rhombohedral BaSrScNbO6 in R3, no. 146; GGA-PBEsol (remark: doubtful: two programs disagree under PBEsol); directionally averaged hole effective mass (harmonic mean) 2.807 mₑ
monoclinic InAl5Sb6 in Pm, no. 6, (001) plane strained biaxially by -0.5%; GGA-PBEsol; directionally averaged hole effective mass (harmonic mean) 0.163 mₑ; energy relative to the unstrained structure 0.498 meV per atom; average of the two in-plane principal stresses (tension taken as positive) -0.544 GPa
tetragonal Ba4Si3O10 in I4/mmm, no. 139; SOGGA11 (remark: doubtful); directionally averaged hole effective mass (harmonic mean) 1.554 mₑ
tetragonal XeF4 in I4/m, no. 87; r2SCAN+D3(BJ); directionally averaged hole effective mass (harmonic mean) 3.029 mₑ
triclinic Cs2SnPbSe6 in P1, no. 1, (001) plane strained biaxially by +2%; r²SCAN; directionally averaged hole effective mass (harmonic mean) 1.953 mₑ
hexagonal La2O3 in P-3m1, no. 164; HSE06 (remark: doubtful); directionally averaged hole effective mass (harmonic mean) 1.616 mₑ
rhombohedral LiBi2NbO6 in R3, no. 146; BEEF-vdW (remark: doubtful); directionally averaged hole effective mass (harmonic mean) 2.769 mₑ
monoclinic Ga2O3 in C2/m, no. 12; GGA-PBEsol; directionally averaged hole effective mass (harmonic mean) 2.780 mₑ
trigonal La2GeBr2 in P-3m1, no. 164; r2SCAN+D3(BJ) (remark: doubtful); directionally averaged hole effective mass (harmonic mean) 0.967 mₑ
rhombohedral Ge3Bi2Te6 in R-3m, no. 166, sheared by +3.6% between the [1-100] and [0001] axes; rev-vdW-DF2; directionally averaged hole effective mass (harmonic mean) 0.100 mₑ; energy relative to the unstrained structure 3.017 meV per atom; τ_shear 0.663 GPa
β-Lu2Si2O7; TM; directionally averaged hole effective mass (harmonic mean) 2.692 mₑ
monoclinic C8H8Cl4 in P21/c, no. 14; PBEsol+D3; directionally averaged hole effective mass (harmonic mean) 1.992 mₑ
monoclinic KPbCoH6 in Cm, no. 8; GGA-PBEsol (remark: doubtful); directionally averaged hole effective mass (harmonic mean) 1.826 mₑ
monoclinic InGaS2Se in Cm, no. 8; r²SCAN; directionally averaged hole effective mass (harmonic mean) 0.899 mₑ; isotropic shear modulus μ (Hill approximation) 16.31 GPa; Hill-averaged Young's modulus 41.50 GPa; ν_VRH 0.272; polycrystalline longitudinal elastic wave velocity v_l 3.472 km s⁻¹
CaTiF6 in Fm-3m, +2% biaxial strain in the (001) plane, other dimensions held; GLLB-SC (remark: doubtful); directionally averaged hole effective mass (harmonic mean) 7.490 mₑ
monoclinic TlSbP2S6 in P21, no. 4; GGA-PBEsol; directionally averaged hole effective mass (harmonic mean) 1.087 mₑ
monoclinic C10H6In2F4N4 in C2/m, no. 12; rVV10 (remark: doubtful); directionally averaged hole effective mass (harmonic mean) 2.538 mₑ
CS2 in P42/mnm; rev-vdW-DF2 (remark: doubtful); directionally averaged hole effective mass (harmonic mean) 1.158 mₑ
trigonal ordered Hg0.25Cd0.75S0.75Te0.25 in P3m1, no. 156; TASK; directionally averaged hole effective mass (harmonic mean) 0.346 mₑ
rhombohedral MgHg2Be2Te5 in R3m, no. 160, at 1 gigapascals; GGA-PBEsol; directionally averaged hole effective mass (harmonic mean) 0.226 mₑ
triclinic C10H10O4Se2 in P-1, no. 2; MVS; directionally averaged hole effective mass (harmonic mean) 1.499 mₑ
SeOI2 in P21/m, on the lattice of SOI2; rev-vdW-DF2; directionally averaged hole effective mass (harmonic mean) 1.492 mₑ; isotropic shear modulus μ (Hill approximation) 10.54 GPa; Hill-averaged Young's modulus 26.01 GPa; ν_VRH 0.234
rhombohedral RbK2Cu3As2 in R-3m, no. 166; GGA-PBEsol; directionally averaged hole effective mass (harmonic mean) 0.709 mₑ; isotropic shear modulus μ (Hill approximation) 14.50 GPa; Hill-averaged Young's modulus 36.94 GPa; C11 46.07 GPa; C12 13.80 GPa
tetragonal K2HfBr5I in I4mm, no. 107; rev-vdW-DF2 (remark: doubtful); directionally averaged hole effective mass (harmonic mean) 0.879 mₑ